CuAg2 [P4/nmm] | OFR2 | atomic volume: 15.0 A^3/atom
ordered AlAs0.4P0.6 [R3m], under biaxial strain of +1.5% in the (0001) plane | r2SCAN+D4 | atomic volume: 21.7 A^3/atom
Ga4NP2Bi [Pmm2] | LDA | atomic volume: 19.6 A^3/atom
ordered Hf0.25Zr0.5Ti0.25O2 [I-42m], under biaxial strain of -1% in the (001) plane | SevenNet-l3i5 (machine-learned potential) | atomic volume: 11.2 A^3/atom
ordered CaAl0.5Ga0.5TaO5 [C2] | PBEsol | atomic volume: 12.7 A^3/atom
ZnTlInSnP4 [I-4] | r2SCAN+rVV10 | atomic volume: 24.3 A^3/atom
Ba2Pt3Ga [Pmm2] | r2SCAN | atomic volume: 26.2 A^3/atom
Ag3Cs2H5 [C2/m] | PBEsol | atomic volume: 18.1 A^3/atom
PbIr2Sc [Fm-3m] | SevenNet-l3i5 (machine-learned potential) | atomic volume: 18.0 A^3/atom
VHf3Ta2C3 [P3m1] | PET-OMAD-S (machine-learned potential) | atomic volume: 14.3 A^3/atom
CdCuAgSiTe4 [I-4], under biaxial strain of -1% in the (110) plane | mBEEF | atomic volume: 29.1 A^3/atom
SnPb2Mg2S5 [R3m], uniaxially strained by -1.2% along [0001] | HSE06 | atomic volume: 22.4 A^3/atom